Calculated properties

r2SCAN+rVV10 predicts that CdGa2SnAs4 (I-42m) has a m<sub>e</sub>* in the ab plane of 0.029 m0 and a m<sub>e</sub>* along c of 0.040 m0.
r2SCAN+rVV10 gives triclinic C<sub>24</sub>H<sub>32</sub>N<sub>2</sub>NiO<sub>10</sub> (P-1) a magnetic moment of 0.03 μ_B/atom.
r²SCAN predicts that monoclinic strontium yttrium gallium sulfide SrYGaS<sub>4</sub> (P2<sub>1</sub>/m) has an n-type DOS effective mass of 0.56 m0, an effective density of states for electrons at T = 300 K of 1.1e+19 cm⁻³, an energy separation between the two lowest conduction bands of 1.07 eV, a m<sub>h</sub> of 0.87 m0, a density-of-states mass m<sub>d</sub>* for holes of 1.5 m0 and a N<sub>v</sub> at 300 K of 4.8e+19 cm⁻³.
r²SCAN gives orthorhombic actinium plutonium oxide AcPuO<sub>5</sub> (Immm) a nearest-neighbour Pu–O distance of 1.87 Å and a nearest-neighbour Ac–O distance of 2.49 Å.
r2SCAN+rVV10 gives C6H9NO6 (Cc) a formation energy of -0.67 eV/atom.
r2SCAN+rVV10 predicts that tetragonal tin bismuth telluride Sn<sub>2</sub>BiTe (I4<sub>1</sub>/amd) has a V<sub>zz</sub> at the Te nucleus of 0.81 ×10²¹ V/m² and a Te quadrupolar asymmetry parameter η<sub>Q</sub> of 0.00.
r²SCAN gives tetragonal vanadium gallium nitride V<sub>6</sub>Ga<sub>2</sub>N (I4/mmm) a V<sub>zz</sub> at the Ga nucleus of 0.67 ×10²¹ V/m², a Ga quadrupolar asymmetry parameter η<sub>Q</sub> of 0.00, an unsigned quadrupole coupling constant (QCC) of Ga of 2.76 MHz, a Ga NQR frequency ν<sub>NQR</sub> (highest line) of 1.38 MHz, a V<sub>zz</sub> at the N nucleus of -1.91 ×10²¹ V/m² and a N quadrupolar asymmetry parameter η<sub>Q</sub> of 0.00.
r²SCAN gives orthorhombic manganese silicide Mn<sub>6</sub>Si<sub>5</sub> (Ibam) (remark: metallic, and in good metals electrons carry most of the heat) a B/G of 1.67, a compressional wave velocity of 7.00 km/s, a transverse sound velocity of 4.04 km/s, an average sound velocity of 4.48 km/s, a Debye temperature θ<sub>D</sub> of 578 K and a minimum lattice thermal conductivity of 1.6 W/mK.